DFT results

N-site O impurity paired with one Al vacancy at the (213̄0) wall between 180° domains in wurtzite AlN, IDB*, kink density 1 per 2.5 cells, wall displacement via kink migration, defect charge state q = -2, located at (0.333, 0.667, 0) and (-0.333, 0.333, 0) in the non-polar reference (parent) cell, wall coverage one per 82 Å² by r²SCAN+rVV10 => shortest bond length of O at its most favourable position at the domain wall 1.79 Å, q_Bader(O) at the most stable domain-wall site -1.76 e, shortest bond length of O in the energetically favoured domain 1.79 Å, Bader partial charge of the oxygen atom in its preferred domain -1.76 e
co-substituted Mg_Al–O_N pair at the 180° (101̄0) DW in wurtzite-phase AlN, IDB* inversion domain boundary, zigzag, net defect charge 0e, x, y, z = (0.333, 0.667, 0) and (-0.333, 0.333, 0) in the nonpolar parent phase, one defect in every 93 Å² of boundary by r²SCAN+rVV10 => shortest bond length of O in the energetically favoured domain 1.89 Å, Bader partial charge of the oxygen atom in its preferred domain -1.78 e
co-substituted Mg_Ga–O_N pair at the 180° (213̄0) DW in wurtzite-phase GaN, IDB*, kink density 1 per 2.5 cells, wall displacement via kink migration, defect charge state q = 0, located at (0.333, 0.667, 0) and (-0.333, 0.333, 0) in the non-polar reference (parent) cell, wall coverage one per 87 Å² by r²SCAN+rVV10 => shortest bond length of O in the energetically favoured domain 1.97 Å, Bader partial charge of the oxygen atom in its preferred domain -1.42 e
co-substituted Sc_Ga–O_N pair at the 180° (101̄0) DW in wurtzite-phase GaN, IDB* inversion domain boundary, zigzag, net defect charge +1e, x, y, z = (0.333, 0.667, 0) and (0.333, 0.667, -0.5) in the nonpolar parent phase, one defect in every 99 Å² of boundary by r²SCAN+rVV10 => shortest bond length of O in the energetically favoured domain 2.01 Å, Bader partial charge of the oxygen atom in its preferred domain -1.37 e